| Compound | Symmetry | Case | Functional | Remark | Result |
|---|---|---|---|---|---|
| Pt2AuAg3 | P-3m1 | (0001) surface, 14.1 Å film | GAM | doubtful | N(E) within ~0.2 eV of EF 0.400 states/eV per atom |
| TiTaW2 (010) | Imm2 | 6.8 Å film | DFT (LDA) | - | calculated energy gap 0.00 eV |
| Sc4Ru3Fe (100) | I4/mmm | 4.5 Å film | DFT-HSE06 | - | net spin moment 0.36 μ_B/atom |
| Mn2FeGa (110) | Fm-3m | 8.2 Å film | HSE12 | - | net spin moment 2.66 μ_B/atom |
| NbFeIr2 | P4/mmm | neutral Fe antisite on the Ir site, 32-atom cell, from the pure elements | DFT-PBEsol | doubtful | defect formation enthalpy ΔHf 0.85 eV |
| Pb3Sn2SeTe4 (100) | I4/mmm | 6.7 Å film | HISS | - | calculated energy gap 0.00 eV |
| Rh2In2Sn | P4/mbm | Si substituting for Sn, 1 in 6 | r2SCAN+D3(BJ)-ATM | - | N(E) within ~0.4 eV of EF 0.421 states/eV per atom |
| Pd3AgCu2 | P4/mmm | neutral Ag antisite on the Cu site, 24-atom cell | rev-vdW-DF2 | - | N(E) within ~0.4 eV of EF 1.031 states/eV per atom |